Simulation summary

Task: estimate the HISS result for interstitial H near the HfSiO4/Si(001) interface (0.2 Å into the amorphous HfSiO4 from interface 1, the upper (001) face of Si against HfSiO4, bonded to 1 Hf + 1 Si at charge +1, bonded to 1 Si at charge -1) (remark: one site in one model; a metastable level in HSE06; its rebonding leaves an atom further out short of a bond; the same calculation in HSE06 missed its lab check).
Answer: (0/-1) charge transition level above the Si VBM 0.67 eV

Task: estimate the PBEsol result for the Mn monomer on monolayer WS2 (remark: the same calculation in r2SCAN+rVV10 missed its lab check on metal adatoms; functionals disagree on its spin).
Answer: adatom adsorption energy, E_ads = E(slab+atom) − E(slab) − E(atom) -1.236 eV

Q: What does r2SCAN+rVV10 give for the reaction C=C + HCl → C(Cl)-CH of one molecule with one C=C bond in hydrogenated amorphous carbon with 36 atomic percent hydrogen (simulated as C96H54) (at one 1.32 Å bond picked as typical, with the attacked C bonded to 3 C, and the double bond's other C to 1 H and 2 C at angles of 117° and 122° to the bond, in the product) (remark: the glass is a bond-switching model)?
A: The atoms-in-molecules (AIM) charge on the C undergoing attack is 0.12 e, the Bader charge on the other C of the double bond is 0.03 e, the partial charge (Bader) on the molecule's Cl is -0.33 e and the transferred-H Bader charge is 0.05 e.

Q: What does LAK on r2SCAN geometries give for an O atom (bonded to 1 Ga and 2 Zn; 2.92 Å from the defect) at an O vacancy holding two H (charge 0; as two H on metals; the missing O was bonded to 1 Ga and 2 Zn; nearest metals Ga at 1.8 Å, Zn at 2.0 Å, Zn at 2.1 Å, Zn at 2.8 Å and Zn at 3.7 Å) in gallium zinc oxide (amorphous, 1 Ga per 1 Zn) (remark: such values missed their lab check; a learned potential made the glass)?
A: The ¹⁷O quadrupolar coupling constant C_Q is 3.36 MHz.

Task: estimate the r2SCAN+rVV10 on rescaled rev-vdW-DF2 geometries result for atomic nitrogen incorporated interstitially just below the (100)-oriented Mo surface (1.3 N atoms/nm², most stable site up to 2.15 Å deep) (remark: the same calculation in rev-vdW-DF2 missed its lab check on pure metals; run without spin, though it may be magnetic).
Answer: energy of absorption per N atom from NH3 gas with release of 3/2 H2 gas (negative if exothermic) 0.62 eV

Task: estimate the r2SCAN result for an In atom (bonded to 6 O; 3.84 Å from the defect) at an O vacancy holding two H (charge 0; as two H on metals; the missing O was bonded to 1 In, 1 Ga and 1 Zn; nearest metals Ga at 1.8 Å, Zn at 1.9 Å, In at 2.2 Å, Ga at 3.2 Å and Ga at 3.5 Å) in a-InGaZnO (In:Ga:Zn = 3:2:1) (remark: such values missed their lab check, which had only other elements; a learned potential made the glass).
Answer: ¹¹⁵In C_Q -197 MHz and quadrupolar asymmetry 0.71

Q: What does HISS give for N on C's site with added H near the interface of nitrided SiO2 on the polar faces of 4H-SiC (6.4 Å into the 4H-SiC from interface 1, the Si face, (0001), of 4H-SiC against nitrided SiO2) (remark: one site in one model; shallow levels aren't counted; its depth differs with its charge)?
A: The favoured charge state with the Fermi energy at the 4H-SiC VBM is 2 e and the q(E_F = E_C), 4H-SiC is 0.00 e.

Q: What does a mean-field microkinetic model on rev-vdW-DF2 (worse than guessing on published processes) give for thermal ALD of CuAl on Al/Cu-terminated η2-CuAl(001) (axes b < c < a) from [Cu(iPr-amd)]2, then Al(CH3CH(CH2)CH3)3 (doses: 10 Pa for 2 s then 100 Pa for 10 s, with 5 s purges, iPr-amd: N,N'-diisopropylacetamidinate) (remark: this model missed its lab check; growth from the precursor alone may be false; the precursor already loosens a ligand as it lands; the model has no sink for the precursor's carbon, so any that stays limits growth; no growth of CuAl, with solid C favoured; that may be false, as this functional puts deposition too far uphill; the co-reactant alone keeps depositing its own metal; a gap in growth may be false, as a full layer can jam in the model)?
A: The net Al loading per cycle at T = 200 °C is 0.00 atoms/nm² and the net Cu loading per cycle at T = 200 °C is 0.00 atoms/nm².

Task: estimate the PBEsol on HSE06 geometries result for a titanium–vacancy defect pair (TiHf–VO) in ferroelectric orthorhombic HfO2 (charge -1, spin 1/2, on the O site with 4 Hf at a mean 2.18 Å, about C1 symmetry, nucleus: Hf with 7 O at 2.03 to 2.25 Å, 3.91 Å from the atom with the most spin) (remark: hardly checked against measurements for such a metal; the electron may be partly the host's own; the isotropic part lacks core polarization).
Answer: isotropic hyperfine coupling constant of ¹⁷⁷Hf 6.88 MHz and axial part (A∥ − A_iso)/2 of the ¹⁷⁷Hf hyperfine tensor 0.39 MHz

Q: What does r2SCAN give for polar orthorhombic (Pca21) ZrO2 with La on 3.12% of the cation sites and Cl on 1.56% of the anion sites (stress-free, one quasi-random Zr31LaO63Cl cell, uniform polarization reversal with the polar and spacer layers swapping roles) (remark: not checked against measurements; another path to the same state is lower)?
A: The polarisation switching barrier is 63.5 meV per formula unit.

Task: estimate the PBEsol result for the band of the rock of SiH2 bonded to two Si (one mode per cell) at the reacting site before the step H* + H* → H2(g) (with both atoms from the first of two neighbouring top atoms that aren't dimerised (SiH-H and SiH-H); each site atom also has an outer H) on hydrogen-covered 2×1 silicon (001) surface (2.4 nm² cell) (remark: not checked against measurements; less sure, as it couples to atoms that were held; rough, from few k-points).
Answer: infrared band strength per cell, summed over the two in-plane axes 18 km/mol

Q: What does HSE06 give for an aluminum–tin defect pair (AlC–SnC) in diamond (C) (charge 0, spin 1/2, about Cs symmetry, nucleus: C with 3 C at 1.47 to 1.53 Å and 1 Al at 1.81 Å, 2.21 Å from the atom with the most spin)?
A: The smallest-magnitude principal value of the ¹³C hyperfine tensor is 78.6 MHz, the intermediate-magnitude principal value of the ¹³C hyperfine tensor is 80.6 MHz, the ¹³C hyperfine principal value A_zz (largest in magnitude) is 208 MHz and the core spin-polarisation contribution to the ¹³C Fermi contact term is -50.8 MHz.

Task: estimate the r2SCAN result for a Zn atom (bonded to 4 O; 2.34 Å from the defect) at an O vacancy (charge +2; the missing O was bonded to 1 In and 3 Zn; nearest metals Zn at 1.9 Å, Zn at 2.3 Å, Zn at 2.4 Å, In at 2.5 Å and In at 3.3 Å) in indium zinc oxide (amorphous, 2 In per 1 Zn) (remark: such values missed their lab check; a learned potential made the glass).
Answer: electric quadrupole interaction constant C_Q(⁶⁷Zn) 22.4 MHz and quadrupolar asymmetry 0.60

Task: estimate the r2SCAN result for As replacing Si at the coincidence interface between Si-terminated NiSi2(111) and Si-terminated 3C-SiC(111) (substituting for Si 1.0 Å from the interface plane, one solute atom per 1.13 nm², matched at 9:13 surface cells, rotated by 13.9°, SiC strained by 2.9% and 2.9%) (remark: not checked against measurements; an idealized interface, with no sites tried inside the SiC).
Answer: solute binding energy relative to a substitutional site in bulk NiSi2, negative if bound -0.42 eV

Q: What does r2SCAN+rVV10 give for Hf0.5Zr0.5O2:Sr,Nb (6.25 and 12.5 cat%, respectively) in the monoclinic P21/c phase (stress-free, one quasi-random Hf13Zr13Nb4Sr2O64 cell)?
A: The average AIM (Bader) charge of Nb is 2.86 e, the average AIM (Bader) charge of Hf is 2.72 e, the average AIM (Bader) charge of Zr is 2.68 e, the average AIM (Bader) charge of Sr is 1.59 e and the average AIM (Bader) charge of O is -1.33 e.

Q: What does PBEsol at r2SCAN's lattice give for a boron–calcium defect pair (BGa–CaGa) in GaN (charge 0, Cs symmetry, local vibrational mode: the 2nd highest of 9)?
A: The vibrational frequency in the harmonic approximation is 920 cm⁻¹.